First-principles data

When Ag_W substitutional defect in amorphous W2C (unweighted average over sites) is calculated with r²SCAN (remark: a learned potential made the glass), the q_Bader(Ag) is -0.12 e, the VB(Ag) is 15.6 Å3, the Ag magmom is 0.0 Bohr magnetons and the dNN of Ag is 2.34 angstrom.